DFT results

amorphous In-Zn-O with In:Zn = 1:2, O atom (bonded to 2 In and 1 Zn; 3.52 Å from the defect) at an O vacancy holding two H (charge 0; as two H on metals; the missing O was bonded to 2 In and 2 Zn; nearest metals Zn at 1.9 Å, In at 2.1 Å, In at 2.2 Å, Zn at 3.0 Å and Zn at 3.3 Å) by HSE06 on r2SCAN geometries (remark: such values missed their lab check; a learned potential made the glass) => ¹⁷O quadrupolar coupling constant C_Q 4.41 MHz
amorphous Ga-Zn-O with Ga:Zn = 1:2, O atom (neighbours Zn at 1.87 Å (which has 4 O), Zn at 1.88 Å (4 O), Zn at 1.93 Å (4 O); 2.84 Å from the defect) at an O vacancy holding one H (charge -1; as H on metal; the missing O was bonded to 4 Zn; nearest metals Zn at 1.6 Å, Zn at 1.8 Å, Zn at 1.9 Å, Zn at 2.1 Å and Zn at 2.9 Å) by LAK on r2SCAN geometries (remark: such values missed their lab check; a learned potential made the glass; it may ionize in a larger cell; metals trap two of the electrons, and in HSE06 such forms are almost never as stable as charge +1) => ¹⁷O quadrupolar coupling constant C_Q 4.08 MHz, asymmetry parameter η of the electric field gradient tensor 0.62
amorphous In-Ga-Zn oxide (In:Ga:Zn = 2:1:1), O atom (bonded to 3 Ga; 3.32 Å from the defect) at an O vacancy holding one H (charge +1; as H on metal; the missing O was bonded to 2 Ga and 1 Zn; nearest metals Ga at 1.8 Å, Zn at 1.9 Å, Ga at 2.6 Å, Ga at 2.7 Å and Ga at 3.7 Å) by HSE06 on r2SCAN geometries (remark: such values missed their lab check; a learned potential made the glass) => ¹⁷O quadrupolar coupling constant C_Q 6.12 MHz
amorphous Ga-Zn-O with Ga:Zn = 1:5, O atom (bonded to 4 Zn; 3.20 Å from the defect) at interstitial H (charge -1; as H on metal; nearest metals Zn at 1.6 Å, Zn at 1.7 Å, Zn at 2.2 Å, Zn at 2.8 Å and Zn at 3.2 Å) by HSE06 on r2SCAN geometries (remark: such values missed their lab check; a learned potential made the glass; usually not the lowest form at this charge; includes a lasting rearrangement of the glass) => ¹⁷O quadrupolar coupling constant C_Q 1.53 MHz